DFT results

| compound | space group | method | result |
|---|---|---|---|
| orthorhombic KSr2USe5 | No. 71 | r²SCAN+rVV10 | electrons per atom (filled shells, K 3p) 6.0; band centre from the valence band top (filled shells, K 3p) -14.13 eV; electrons per atom (filled shells, U 6d) 2.8; electrons per atom (filled shells, U 5f) 2.9; band centre from the valence band top (filled shells, U 5f) -1.17 eV; electrons per atom (filled shells, Se 4p) 4.8 |
| monoclinic Cs3K2TcO6 | No. 12 | r²SCAN shifted to the HSE06 gap | refractive index at long wavelengths 2.11; electronic permittivity 4.47; refractive index at 589 nm 2.29; birefringence at long wavelengths 0.093; birefringence at 589 nm 0.166; Abbe number 6.8 |